AlInMg5 (space group P4/mmm)
functional: r2SCAN+D3(BJ)
remark: doubtful: the k-mesh, or the interpolation on it, may be too coarse
density of states within about 0.2 eV of the Fermi level: 0.306 states/eV per atom

ZnCdSn2P2As2 (space group C2), +3% uniaxial strain along [001]
functional: PET-MAD-S 1.6 (machine-learned potential)
lowest optical phonon at the zone centre (negative if imaginary): 65.17 cm⁻¹

Ir2O8TaV (space group Immm), +1% biaxial (001) strain at constant perpendicular cell length
functional: N12
calculated band gap: 0.00 eV

hafnium dioxide (HfO2) (space group P42/nmc), (001) in-plane biaxial strain of -2.4%
functional: HSE06+BSE
refractive index at 589 nm with excitons: 2.246
observed: unstrained HfO2 (phase not stated): refractive index 1.95 (infrared)

S2Sc3Se2 (space group C2/m)
functional: DFT-r2SCAN
lattice constant a: 12.35 Å
lattice constant b: 3.723 Å
lattice constant c: 6.575 Å
density: 3.978 g/cm³
mean distance to the nearest neighbour: 2.631 Å
β of the conventional cell: 99.48 °

ScInN2 (space group Pmmn)
functional: DFT-PBEsol
volume: 11.9 Å³ per atom

RhVZn (space group P4/nmm), (001) in-plane biaxial strain of -3%
functional: LDA (VWN)
remark: doubtful: the average over energy may be far from the value at the Fermi level itself, and can even change the other way
density of states within about 0.2 eV of the Fermi level: 0.798 states/eV per atom

TaInS2 (space group P-6m2)
functional: DFT-PBEsol
remark: doubtful: two programs disagree under PBEsol
resistivity from phonons at 300 K (in the basal plane): 37.49 μΩ cm
resistivity from phonons at 300 K (along c): 41.81 μΩ cm
electron-phonon coupling constant λ: 0.451

Ge2Mo3SiTi3 (space group P-62m), +2% uniaxial deformation along [0001], cell otherwise fixed
functional: DFT-PBEsol
remark: without LO-TO splitting
top optical phonon: 447 cm⁻¹

Ge3SiSn4 (space group Cm), +1% uniaxial deformation along [001], cell otherwise fixed
functional: DFT-PBEsol
lowest optical phonon at the zone centre (negative if imaginary): 36.60 cm⁻¹

Na2PRb (space group Fm-3m)
functional: DFT-PBEsol
remark: doubtful: two programs disagree under PBEsol
static permittivity: 21.8

InLu2Se (space group R-3m)
functional: PET-MAD-S 1.6 (machine-learned potential)
energy of formation: -1.12 eV per atom

GaIrMg (space group I4mm), (001) in-plane biaxial strain of +2%
functional: DFT-r2SCAN
remark: without LO-TO splitting
top optical phonon: 327 cm⁻¹

Ti3RhPt2 (space group P4/mmm)
functional: DFT-PBEsol
calculated band gap: 0.00 eV

AuCaHg3 (space group I4mm)
functional: PET-OMat-S (machine-learned potential)
bulk modulus: 36 GPa

wolframite-type indium orthovanadate, (100) in-plane biaxial strain of -0.75%
functional: HSE12s
calculated band gap: 3.38 eV